Computed values

Formula & Symmetry & Method & Average bond length from Ta to its 14 closest atoms [angstrom] \\
\hline
Ti3TaNb2W3Al3 & Cmm2, no. 35 & r2SCAN meta-GGA & 2.967 \\
Ta2TiMo9 & Immm, no. 71 & r2SCAN meta-GGA & 2.933 \\
Ti3Ta2NbMo3Al3 & Cmm2, no. 35 & r2SCAN meta-GGA & 2.962 \\